With harmonic transition-state theory on optB88-vdW//rev-vdW-DF2, we obtain for CCHCHCO* → CCCHCO* + H* on Mo(110) (remark: the same calculation in rev-vdW-DF2 missed its lab check on barriers) a log10 k_fwd (s⁻¹) at 200 °C of 2.5, a log10 k_fwd (s⁻¹) at 300 °C of 4.4, a log10 k_fwd (s⁻¹) at 400 °C of 5.8 and a base-10 logarithm of the per-site reverse rate constant in s⁻¹ at 300 °C and unit coverages of 4.0.